{"formula": "Ti2ZnBi", "sg": "P4/mmm", "case": "(110)-oriented surface", "xc": "r²SCAN", "electron work function [eV]": 4.1}
{"formula": "Pt4Ge", "sg": "Cmmm", "case": "(111)-oriented surface", "xc": "r²SCAN", "electron work function [eV]": 5.2}